Computed values

According to HSE06-D3(BJ)//r²SCAN+rVV10, the reaction O-H* + ZnMe2 → O-ZnMe* + CH4 (first ligand exchange) on (101) surface of α-cristobalite SiO₂ with 4.9 Q³ silanols per nm² (calculated in a cell of 1.63 square nanometers) (remark: r2SCAN+rVV10 missed its lab check on barriers) has an activation energy Ea measured from the adsorbed state of 0.65 eV, a transition-state energy relative to the separated reactants of 0.11 eV, a reverse barrier from the adsorbed products of 1.53 eV and an overall energy barrier including desorption (largest rise from any state to a subsequent one) of 0.65 eV.